Zr2Ti3VO2 in Imm2, -2.4% uniaxial strain along [010]
functional: HSE12s
electronic DOS in a window of about ±0.2 eV centered on the Fermi energy: 0.450 states/eV per atom

LaAuZn2Ge in I4mm
functional: HSE06
electronic DOS in a window of about ±0.2 eV centered on the Fermi energy: 0.354 states/eV per atom

intermetallic ZrNb2Mo3 in P4/mmm
functional: HISS
electronic DOS in a window of about ±0.2 eV centered on the Fermi energy: 0.896 states/eV per atom

Ni2SnSb (nickel tin antimonide) in P-6m2, +1.2% biaxial strain in the (0001) plane
functional: AM05
electronic DOS in a window of about ±0.2 eV centered on the Fermi energy: 0.492 states/eV per atom
average band velocity magnitude at E_F: 6.604 10⁵ m/s
strain energy: 3.070 meV/atom
⟨σ_∥⟩ (tension positive): 2.545 GPa

CaY2SbN in P4/mmm
functional: HSE06
electronic DOS in a window of about ±0.2 eV centered on the Fermi energy: 0.512 states/eV per atom

intermetallic YMgLaAg in F-43m
functional: WC
electronic DOS in a window of about ±0.2 eV centered on the Fermi energy: 1.270 states/eV per atom
average band velocity magnitude at E_F: 2.435 10⁵ m/s

SrGaN (strontium gallium nitride) in P4/nmm, -3% uniaxial strain along [100], other dimensions held
functional: mBEEF
electronic DOS in a window of about ±0.2 eV centered on the Fermi energy: 0.169 states/eV per atom
strain energy: 4.519 meV/atom
applied uniaxial stress (σ > 0 for tension): -2.526 GPa

Ru3Al in Fm-3m
functional: revTPSS
electronic DOS in a window of about ±0.2 eV centered on the Fermi energy: 0.802 states/eV per atom
average band velocity magnitude at E_F: 2.444 10⁵ m/s
electron spin polarization in an energy window around E_F: -19.38 %
max. atomic spin moment m_s: 0.931 μ_B

CaRhAl4Si2 in P4/mmm
functional: PBEsol
electronic DOS in a window of about ±0.2 eV centered on the Fermi energy: 0.198 states/eV per atom
Voigt–Reuss–Hill shear modulus: 55.89 GPa
VRH Young's modulus: 140.5 GPa
elastic stiffness c11: 162.9 GPa
elastic stiffness c12: 56.67 GPa
elastic stiffness c13: 63.96 GPa

intermetallic Zr4PtCu in Cmmm
functional: optPBE-vdW
electronic DOS in a window of about ±0.2 eV centered on the Fermi energy: 0.748 states/eV per atom

intermetallic AgAl4 in P-6m2
functional: HSEsol
electronic DOS in a window of about ±0.2 eV centered on the Fermi energy: 0.310 states/eV per atom

Mg4IrCuGe2 in P-6m2
functional: LDA
electronic DOS in a window of about ±0.2 eV centered on the Fermi energy: 0.264 states/eV per atom

TaRh2Al in I4/mmm
functional: LDA
electronic DOS in a window of about ±0.2 eV centered on the Fermi energy: 0.473 states/eV per atom
average band velocity magnitude at E_F: 3.615 10⁵ m/s

PtPd2NiGe2 (platinum palladium nickel germanide) in P-4m2
functional: r2SCAN
electronic DOS in a window of about ±0.2 eV centered on the Fermi energy: 0.192 states/eV per atom
Drude plasma energy ħω_p averaged over directions: 2.896 eV
in-plane Drude plasma frequency: 3.005 eV
ħω_p,c: 2.665 eV
direction-averaged ρλ: 33.71 10⁻¹⁶ Ω m²
basal-plane ρλ: 29.25 10⁻¹⁶ Ω m²

TiMo2TaSi4 (titanium molybdenum tantalum silicide) in Pmm2, +1.5% uniaxial strain along [010]
functional: PBEsol
electronic DOS in a window of about ±0.2 eV centered on the Fermi energy: 0.452 states/eV per atom
strain energy: 2.655 meV/atom
applied uniaxial stress (σ > 0 for tension): 3.994 GPa

D022 TaAl3, +2% biaxial strain in the (001) plane
functional: r2SCAN
electronic DOS in a window of about ±0.2 eV centered on the Fermi energy: 0.154 states/eV per atom
average band velocity magnitude at E_F: 3.173 10⁵ m/s
strain energy: 12.86 meV/atom
⟨σ_∥⟩ (tension positive): 6.312 GPa

Ti5Te in C2/m, on the lattice of Zr5Te
functional: SOGGA
remark: doubtful: it relaxed to a cell whose proportions differ from the given one's by over 8%
electronic DOS in a window of about ±0.2 eV centered on the Fermi energy: 1.614 states/eV per atom

Mg3Y3PtSi2 (magnesium yttrium platinum silicide) in P-62m
functional: HSE06
electronic DOS in a window of about ±0.2 eV centered on the Fermi energy: 0.242 states/eV per atom

intermetallic WMoRh2 in Pmm2
functional: AM05
electronic DOS in a window of about ±0.2 eV centered on the Fermi energy: 0.757 states/eV per atom

Lu3SnC (lutetium tin carbide) in Pm-3m
functional: HSE06
electronic DOS in a window of about ±0.2 eV centered on the Fermi energy: 0.356 states/eV per atom

Y2PdSn3 in Cm
functional: PBEsol
electronic DOS in a window of about ±0.2 eV centered on the Fermi energy: 0.572 states/eV per atom
Voigt–Reuss–Hill shear modulus: 29.67 GPa
VRH Young's modulus: 79.29 GPa
Drude plasma energy ħω_p averaged over directions: 2.916 eV
direction-averaged ρλ: 22.11 10⁻¹⁶ Ω m²
isotropic Poisson ratio (VRH): 0.336

LaIr3B2 (lanthanum iridium boride) in P6/mmm
functional: HSE06
remark: doubtful: it relaxed to a cell whose proportions differ from the given one's by over 8%
electronic DOS in a window of about ±0.2 eV centered on the Fermi energy: 0.149 states/eV per atom

intermetallic RuCu2 in Immm
functional: r2SCAN
electronic DOS in a window of about ±0.2 eV centered on the Fermi energy: 0.989 states/eV per atom
average band velocity magnitude at E_F: 3.845 10⁵ m/s
Drude plasma energy ħω_p averaged over directions: 6.470 eV
direction-averaged ρλ: 5.783 10⁻¹⁶ Ω m²

LuHBr in R-3m
functional: r2SCAN+D3(BJ)
electronic DOS in a window of about ±0.2 eV centered on the Fermi energy: 0.120 states/eV per atom

WVS3Se in P3m1
functional: LDA
electronic DOS in a window of about ±0.2 eV centered on the Fermi energy: 0.441 states/eV per atom
electron spin polarization in an energy window around E_F: -29.25 %
max. atomic spin moment m_s: 0.474 μ_B

TiVSi (titanium vanadium silicide) in P4/nmm, +2% uniaxial strain along [100]
functional: AM05
electronic DOS in a window of about ±0.2 eV centered on the Fermi energy: 0.518 states/eV per atom
strain energy: -0.583 meV/atom
applied uniaxial stress (σ > 0 for tension): -0.806 GPa

V2Al3 in C2/m, +2% uniaxial strain along [001], other dimensions held
functional: LDA
electronic DOS in a window of about ±0.2 eV centered on the Fermi energy: 0.431 states/eV per atom

Rh2NiZn4 in I4/mmm
functional: PBEsol+SOC
electronic DOS in a window of about ±0.2 eV centered on the Fermi energy: 0.195 states/eV per atom

NbAsP in P4/nmm, on the lattice of HfAsP
functional: LDA
electronic DOS in a window of about ±0.2 eV centered on the Fermi energy: 0.427 states/eV per atom

intermetallic Pd2CuIn in P4/mmm
functional: HSE06
electronic DOS in a window of about ±0.2 eV centered on the Fermi energy: 0.169 states/eV per atom
average band velocity magnitude at E_F: 8.808 10⁵ m/s

intermetallic AuRhCuZn in F-43m
functional: SCAN+rVV10
electronic DOS in a window of about ±0.2 eV centered on the Fermi energy: 0.206 states/eV per atom
average band velocity magnitude at E_F: 8.423 10⁵ m/s

VReS3Te in P3m1
functional: rMS-RPBEl
electronic DOS in a window of about ±0.2 eV centered on the Fermi energy: 0.771 states/eV per atom